Calculated properties

At the r2SCAN level, neutral V_Ru (site 1 of 4) in Nb2Ru7Al5 in P2/m (supercell size: 28 atoms) (remark: doubtful: the average over energy may be far from the value at the Fermi level itself, and can even change the other way) shows an average DOS within approximately ±0.4 eV of the Fermi level of 0.405 states/eV per atom.
According to HSE06, Ga_As in Sc2AsO in R-3m (on 1 of 7 sublattice sites) has an average DOS within approximately ±0.4 eV of the Fermi level of 0.363 states/eV per atom.
At the PBEsol level, a neutral Pd-on-Bi antisite in CaPd3Bi in Imma (30-atom cell) shows an average DOS within approximately ±0.4 eV of the Fermi level of 0.539 states/eV per atom.
According to HSE06, MgYPd in P-62m has an average DOS within approximately ±0.4 eV of the Fermi level of 0.634 states/eV per atom.
At the HISS level, neutral V_Ag (4-fold site) in La2Ag3Zn4In in P-4m2 (supercell size: 30 atoms) shows an average DOS within approximately ±0.4 eV of the Fermi level of 0.557 states/eV per atom.
According to HSE06, neutral V_Co in BaMg2LaCo in P4/mmm (supercell size: 30 atoms) has an average DOS within approximately ±0.4 eV of the Fermi level of 0.566 states/eV per atom.
At the HISS level, a neutral Sc-on-Rh antisite (site 2 of 2) in Sc4FeRh3 in I4/mmm (32-atom cell) (remark: doubtful: the average over energy may be far from the value at the Fermi level itself, and can even change the other way) shows an average DOS within approximately ±0.4 eV of the Fermi level of 0.301 states/eV per atom.
At the r²SCAN+rVV10+SOC level, neutral V_La (site 2 of 5) in La12AgAl3 in P4/mmm (supercell size: 32 atoms) shows an average DOS within approximately ±0.4 eV of the Fermi level of 1.221 states/eV per atom.
According to PBEsol, La2Au6Al in P-3m1 has an average DOS within approximately ±0.4 eV of the Fermi level of 0.470 states/eV per atom.
At the rev-vdW-DF2 level, IrGe2 in C2/m (remark: doubtful) shows an average DOS within approximately ±0.4 eV of the Fermi level of 0.349 states/eV per atom.
According to HSE06, Mn_Cu (site 2 of 2) in Y2Cu2Te in P-6m2 (Mn doping level: 5.56%) has an average DOS within approximately ±0.4 eV of the Fermi level of 0.486 states/eV per atom, an electron spin polarization in an energy window around EF of -10.28 % and a max. atomic spin moment ms of 4.285 μB.
At the r2SCAN level, B_N in Zr8C5N3 in R-3m (on 1 of 6 sublattice sites) shows an average DOS within approximately ±0.4 eV of the Fermi level of 0.189 states/eV per atom.